Calculations on N on Si's site next to interstitial N in diamond cubic Si in Fd-3m (charge 0, C2 symmetry, local vibrational mode: the 3rd highest of 4, shared by the defect's N and N) with r²SCAN yield a Δω_harm (¹⁴N → ¹⁵N at both defect N sites) of -18.3 cm⁻¹ and a Δω_harm (²⁸Si→³⁰Si, one Si at 1.77 Å from defect N) of -2.5 cm⁻¹.
With r²SCAN, we obtain for the arsenic-carbon pair (As_{Si}–C_{Si}) in α-quartz silica (charge +1, C1 symmetry, local vibrational mode: the highest of 2) (remark: its lab check passed, but had no case like this) a change in harmonic wavenumber when the defect's carbon-12 atom is replaced by carbon-13 of -39.3 cm⁻¹ and a ¹⁶O → ¹⁸O isotope shift of the harmonic frequency for an O atom 1.28 Å from the defect C atom of -12.4 cm⁻¹.
Calculations on the carbon-magnesium pair (C_{O}–Mg_{Hf}) in monoclinic hafnium oxide in P2_1/c (charge +2, at a 3-fold site of O, C1 symmetry, local vibrational mode: the 2nd highest of 3, mainly a stretch of O-C) with r²SCAN (remark: its lab check passed, but had no case like this) yield a change in harmonic wavenumber when the defect's carbon-12 atom is replaced by carbon-13 of -25.7 cm⁻¹ and a ¹⁶O → ¹⁸O isotope shift of the harmonic frequency for an O atom 1.33 Å from the defect C atom of -20.3 cm⁻¹.